First-principles data

r²SCAN+rVV10 gives C14H8CuN6O2 (P-1) an E_above_hull of 386 meV per atom, a cohesion energy of 5.24 eV/atom and a ρ of 1.90 g/cm3.